[PET-OMat-S (machine-learned potential)] CdSrSi (P63/mmc): G_Hill = 28.10 GPa, Hill-averaged Young's modulus = 68.48 GPa, single-crystal elastic constant C11 = 105.0 GPa, single-crystal elastic constant C12 = 22.46 GPa, single-crystal elastic constant C13 = 26.36 GPa, single-crystal elastic constant C33 = 40.27 GPa